Computed values

Nd2Sb (No. 139) | r²SCAN+rVV10 | ρ: 7.45 g/cm3 | decomposition energy (negative if stable): -7 meV/atom | electronic DOS g(EF): 0.84 per eV per atom
ordered HgTe0.5S0.5 (No. 160) | r²SCAN+rVV10 | ρ: 7.75 g/cm3 | decomposition energy (negative if stable): 65 meV/atom | energy of cohesion: 1.90 eV atom⁻¹ | electronic DOS g(EF): 0.04 per eV per atom
CdGeO3 ilmenite (R-3) | r²SCAN | ρ: 6.83 g/cm3 | decomposition energy (negative if stable): 12 meV/atom | energy of cohesion: 4.33 eV atom⁻¹; vs experiment: CdGeO3 (diopside type, C2/c): density 5.7 g/cm³ (direct density measurement)
B1 strontium telluride | r²SCAN+rVV10 | ρ: 4.81 g/cm3 | decomposition energy (negative if stable): -337 meV/atom | energy of cohesion: 4.25 eV atom⁻¹; vs experiment: density 4.83 g/cm³ (rock-salt), cohesive energy 165 kcal/mol
CdAl4Sb4S (No. 82) | r²SCAN+rVV10 | ρ: 4.41 g/cm3 | decomposition energy (negative if stable): 78 meV/atom | energy of cohesion: 3.36 eV atom⁻¹
ordered CdTe0.25Se0.25S0.5 (No. 121) | r²SCAN | ρ: 5.25 g/cm3 | decomposition energy (negative if stable): 25 meV/atom | energy of cohesion: 2.59 eV atom⁻¹
CuZn7 (No. 225) | r²SCAN | ρ: 7.93 g/cm3 | decomposition energy (negative if stable): 55 meV/atom | energy of cohesion: 1.77 eV atom⁻¹ | electronic DOS g(EF): 0.30 per eV per atom
Y2TeSe2 (No. 71) | r²SCAN+rVV10 | ρ: 4.86 g/cm3 | decomposition energy (negative if stable): 14 meV/atom | energy of cohesion: 5.33 eV atom⁻¹